Computed values

r²SCAN predicts that YIr2GeSi (P4/nmm) has a states at the Fermi level per eV per atom of its element (Y 4d) of 0.56, a states at the Fermi level per eV per atom of its element (Ir 5d) of 0.34, a states at the Fermi level per eV per atom of its element (Ge 4s) of 0.021, a states at the Fermi level per eV per atom of its element (Ge 4p) of 0.34 and a states at the Fermi level per eV per atom of its element (Si 3p) of 0.22. r²SCAN gives MgCrSn4 (I4/mcm) a states at the Fermi level per eV per atom of its element (Cr 3d) of 0.73, a states at the Fermi level per eV per atom of its element (Sn 5s) of 0.085 and a states at the Fermi level per eV per atom of its element (Sn 5p) of 0.43. r²SCAN predicts that Ca8PdZn2 (C2/m) has a states at the Fermi level per eV per atom of its element (Ca 3d) of 0.94, a states at the Fermi level per eV per atom of its element (Pd 4d) of 0.073 and a states at the Fermi level per eV per atom of its element (Zn 3d) of 0.005. r²SCAN predicts that Ca2IrPtN (P4/mmm) has a states at the Fermi level per eV per atom of its element (Ca 3d) of 0.10, a states at the Fermi level per eV per atom of its element (Ir 5d) of 0.52, a states at the Fermi level per eV per atom of its element (Pt 5d) of 0.24 and a states at the Fermi level per eV per atom of its element (N 2p) of 0.20. r²SCAN gives Ba2Ga2Sn3 (C2/m) a states at the Fermi level per eV per atom of its element (Ba 5d) of 0.27, a states at the Fermi level per eV per atom of its element (Ga 4s) of 0.041, a states at the Fermi level per eV per atom of its element (Ga 4p) of 0.17, a states at the Fermi level per eV per atom of its element (Sn 5s) of 0.053 and a states at the Fermi level per eV per atom of its element (Sn 5p) of 0.37. r²SCAN gives CaAu2Ga6 (P4/mmm) a states at the Fermi level per eV per atom of its element (Ca 3d) of 0.33, a states at the Fermi level per eV per atom of its element (Au 5d) of 0.083, a states at the Fermi level per eV per atom of its element (Ga 4s) of 0.11 and a states at the Fermi level per eV per atom of its element (Ga 4p) of 0.35. r²SCAN predicts that HfP2 (P4/nmm) has a states at the Fermi level per eV per atom of its element (Hf 5d) of 0.27 and a states at the Fermi level per eV per atom of its element (P 3p) of 0.29. r²SCAN gives GdAuPb (F-43m) a states at the Fermi level per eV per atom of its element (Gd 5d) of 0.045, a states at the Fermi level per eV per atom of its element (Gd 4f) of 0.003, a states at the Fermi level per eV per atom of its element (Au 5d) of 0.001, a states at the Fermi level per eV per atom of its element (Pb 6s) of 0.00 and a states at the Fermi level per eV per atom of its element (Pb 6p) of 0.013.